Cu on Hf's site in HfSiO4 (I41/amd) (charge -1, spin 1, about C2v symmetry, nucleus: Hf with 8 O at 2.12 to 2.29 Å, 3.45 Å from the atom with the most spin, mean of 2 alike) was studied in hybrid DFT (HSE06) (remark: hardly checked against measurements for such a metal; the isotropic part lacks core polarization), where its smallest-magnitude principal value of the ¹⁷⁷Hf hyperfine tensor equals -3.28 MHz, its ¹⁷⁷Hf HFC principal value A_ii (second largest in magnitude) equals -3.77 MHz and its ¹⁷⁷Hf A-tensor eigenvalue of largest magnitude equals -3.88 MHz.

The complex formed by carbon substituting for oxygen and yttrium substituting for hafnium in baddeleyite-type hafnium dioxide (charge 0, spin 1/2, on the O site with 3 Hf at a mean 2.08 Å, about C1 symmetry, nucleus: Hf with 7 O at 2.04 to 2.24 Å, 3.15 Å from the atom with the most spin) was studied in hybrid DFT (HSE06) (remark: the isotropic part lacks core polarization), where its smallest-magnitude principal value of the ¹⁷⁷Hf hyperfine tensor equals 21.9 MHz, its ¹⁷⁷Hf HFC principal value A_ii (second largest in magnitude) equals 22.4 MHz and its ¹⁷⁷Hf A-tensor eigenvalue of largest magnitude equals 27.1 MHz.

Within hybrid DFT (HSE06), the complex formed by aluminum substituting for zirconium and tantalum substituting for hafnium in HfZrO4 (hafnium zirconate) (Pc) (polar orthorhombic phase, Hf and Zr in alternate (001) planes, charge -1, spin 1/2, about C1 symmetry, nucleus: Hf with 7 O at 2.04 to 2.25 Å, 3.49 Å from the atom with the most spin) (remark: hardly checked against measurements for such a metal; the isotropic part lacks core polarization) is found to have a smallest-magnitude principal value of the ¹⁷⁷Hf hyperfine tensor of 16.9 MHz, a ¹⁷⁷Hf HFC principal value A_ii (second largest in magnitude) of 17.6 MHz and a ¹⁷⁷Hf A-tensor eigenvalue of largest magnitude of 18.6 MHz.

Within hybrid DFT (HSE06), the complex formed by hafnium substituting for aluminum and a hydrogen interstitial in theta-aluminium oxide (charge +1, spin 1/2, on the Al site with 6 O at a mean 1.93 Å, about Cs symmetry, nucleus: Hf with 6 O at 2.02 to 2.22 Å and 1 H at 2.48 Å, part of the defect, 2.48 Å from the atom with the most spin) (remark: hardly checked against measurements for such a metal; this charge is never the stable one; the orbital term is left out, and may be large; the isotropic part lacks core polarization) is found to have a smallest-magnitude principal value of the ¹⁷⁷Hf hyperfine tensor of 112 MHz, a ¹⁷⁷Hf HFC principal value A_ii (second largest in magnitude) of 122 MHz and a ¹⁷⁷Hf A-tensor eigenvalue of largest magnitude of 139 MHz.

The complex formed by carbon substituting for oxygen and hafnium substituting for zirconium in monoclinic zirconium oxide (charge +3, spin 1/2, on the O site with 3 Zr at a mean 2.09 Å, about C1 symmetry, nucleus: Hf with 6 O at 2.03 to 2.30 Å and 1 C at 2.46 Å, part of the defect, 2.46 Å from the atom with the most spin) was studied in hybrid DFT (HSE06) (remark: the isotropic part lacks core polarization), where its smallest-magnitude principal value of the ¹⁷⁷Hf hyperfine tensor equals 56.0 MHz, its ¹⁷⁷Hf HFC principal value A_ii (second largest in magnitude) equals 56.4 MHz and its ¹⁷⁷Hf A-tensor eigenvalue of largest magnitude equals 76.0 MHz.